{"formula": "RbUF6", "sg": "R-3", "xc": "hybrid DFT (HSE06)", "elastic modulus C44 [GPa]": 3.73, "maximum local spin moment [μB]": 0.855, "Poisson's ratio νH in the Hill approximation": 0.242, "longitudinal wave speed cL in a polycrystal [km s⁻¹]": 1.869, "transverse sound velocity vt of the polycrystalline aggregate [km s⁻¹]": 1.091, "Debye temperature from elastic constants [K]": 134.7}
{"formula": "AgMn2GaSe4", "sg": "I-42m", "xc": "PET-OMat-S (machine-learned potential)", "remark": "not the ground state", "elastic modulus C44 [GPa]": 21.49, "Poisson's ratio νH in the Hill approximation": 0.357, "longitudinal wave speed cL in a polycrystal [km s⁻¹]": 3.799, "transverse sound velocity vt of the polycrystalline aggregate [km s⁻¹]": 1.789, "Debye temperature from elastic constants [K]": 203.3}
{"formula": "Y3Ni2ZnAl3", "sg": "P-62m", "xc": "SevenNet-0 (machine-learned potential)", "elastic modulus C44 [GPa]": 29.79, "Poisson's ratio νH in the Hill approximation": 0.372, "longitudinal wave speed cL in a polycrystal [km s⁻¹]": 4.670, "transverse sound velocity vt of the polycrystalline aggregate [km s⁻¹]": 2.107, "Debye temperature from elastic constants [K]": 265.0}
{"formula": "tetragonal CrAu7", "sg": "No. 123", "xc": "PET-OMat-S (machine-learned potential)", "elastic modulus C44 [GPa]": 31.05, "Poisson's ratio νH in the Hill approximation": 0.427, "longitudinal wave speed cL in a polycrystal [km s⁻¹]": 2.931, "transverse sound velocity vt of the polycrystalline aggregate [km s⁻¹]": 1.048, "Debye temperature from elastic constants [K]": 136.3}
{"formula": "tetragonal Li2BaCrO4", "sg": "No. 121", "case": "fixed Li2SrCrO4 cell", "xc": "hybrid DFT (HSE06)", "elastic modulus C44 [GPa]": 18.63, "maximum local spin moment [μB]": 1.623, "Poisson's ratio νH in the Hill approximation": 0.376, "longitudinal wave speed cL in a polycrystal [km s⁻¹]": 6.055, "transverse sound velocity vt of the polycrystalline aggregate [km s⁻¹]": 2.700, "Debye temperature from elastic constants [K]": 399.0}
{"formula": "hexagonal Hg3S2Se", "sg": "No. 186", "xc": "Stillinger-Weber (force field)", "elastic modulus C44 [GPa]": 20.01, "Poisson's ratio νH in the Hill approximation": 0.341, "longitudinal wave speed cL in a polycrystal [km s⁻¹]": 3.410, "transverse sound velocity vt of the polycrystalline aggregate [km s⁻¹]": 1.676, "Debye temperature from elastic constants [K]": 189.0}
{"formula": "tetragonal Ba2Au3Pb4As", "sg": "No. 115", "xc": "DFT (r2SCAN)", "elastic modulus C44 [GPa]": 13.15, "Poisson's ratio νH in the Hill approximation": 0.397, "longitudinal wave speed cL in a polycrystal [km s⁻¹]": 2.547, "transverse sound velocity vt of the polycrystalline aggregate [km s⁻¹]": 1.054, "Debye temperature from elastic constants [K]": 115.5}
{"formula": "tetragonal SrPd2Si2", "sg": "No. 129", "xc": "MACE-MPA-0 (machine-learned potential)", "elastic modulus C44 [GPa]": 45.65, "Poisson's ratio νH in the Hill approximation": 0.324, "longitudinal wave speed cL in a polycrystal [km s⁻¹]": 4.664, "transverse sound velocity vt of the polycrystalline aggregate [km s⁻¹]": 2.380, "Debye temperature from elastic constants [K]": 298.4}
{"formula": "Cr4IrRhSi2", "sg": "P-4m2", "xc": "PET-OMat-S (machine-learned potential)", "elastic modulus C44 [GPa]": 88.47, "Poisson's ratio νH in the Hill approximation": 0.312, "longitudinal wave speed cL in a polycrystal [km s⁻¹]": 6.005, "transverse sound velocity vt of the polycrystalline aggregate [km s⁻¹]": 3.139, "Debye temperature from elastic constants [K]": 448.6}
{"formula": "tetragonal ordered Nb0.75Ta0.25Ru", "sg": "No. 123", "xc": "MACE-MPA-0 (machine-learned potential)", "elastic modulus C44 [GPa]": 35.83, "Poisson's ratio νH in the Hill approximation": 0.358, "longitudinal wave speed cL in a polycrystal [km s⁻¹]": 4.926, "transverse sound velocity vt of the polycrystalline aggregate [km s⁻¹]": 2.314, "Debye temperature from elastic constants [K]": 306.7}
{"formula": "tetragonal Ca3NiN2O", "sg": "No. 123", "xc": "SevenNet-l3i5 (machine-learned potential)", "remark": "not the ground state", "elastic modulus C44 [GPa]": 34.62, "Poisson's ratio νH in the Hill approximation": 0.269, "longitudinal wave speed cL in a polycrystal [km s⁻¹]": 6.360, "transverse sound velocity vt of the polycrystalline aggregate [km s⁻¹]": 3.575, "Debye temperature from elastic constants [K]": 477.8}
{"formula": "trigonal ordered ZnS0.25Te0.75", "sg": "No. 156", "xc": "PET-OMat-S (machine-learned potential)", "elastic modulus C44 [GPa]": 18.44, "Poisson's ratio νH in the Hill approximation": 0.294, "longitudinal wave speed cL in a polycrystal [km s⁻¹]": 3.801, "transverse sound velocity vt of the polycrystalline aggregate [km s⁻¹]": 2.053, "Debye temperature from elastic constants [K]": 226.8}
{"formula": "rhombohedral ordered In0.25Ga0.75Sb0.5As0.5", "sg": "No. 160", "case": "8 GPa", "xc": "DFT-PBEsol", "elastic modulus C44 [GPa]": 26.04, "Poisson's ratio νH in the Hill approximation": 0.349, "longitudinal wave speed cL in a polycrystal [km s⁻¹]": 4.614, "transverse sound velocity vt of the polycrystalline aggregate [km s⁻¹]": 2.221, "Debye temperature from elastic constants [K]": 257.0}
{"formula": "rhombohedral Cr2CdC", "sg": "No. 160", "case": "fixed Cr2AlC cell", "xc": "MACE-MPA-0 (machine-learned potential)", "elastic modulus C44 [GPa]": 115.6, "Poisson's ratio νH in the Hill approximation": 0.340, "longitudinal wave speed cL in a polycrystal [km s⁻¹]": 7.297, "transverse sound velocity vt of the polycrystalline aggregate [km s⁻¹]": 3.591, "Debye temperature from elastic constants [K]": 538.7}
{"formula": "Ba2Cd2Sb2O", "sg": "I4/mmm", "xc": "SevenNet-l3i5 (machine-learned potential)", "elastic modulus C44 [GPa]": 8.87, "Poisson's ratio νH in the Hill approximation": 0.407}
{"formula": "trigonal CaZrWO6", "sg": "No. 149", "xc": "PET-OMat-S (machine-learned potential)", "elastic modulus C44 [GPa]": 37.08, "Poisson's ratio νH in the Hill approximation": 0.294, "longitudinal wave speed cL in a polycrystal [km s⁻¹]": 5.423, "transverse sound velocity vt of the polycrystalline aggregate [km s⁻¹]": 2.928, "Debye temperature from elastic constants [K]": 403.8}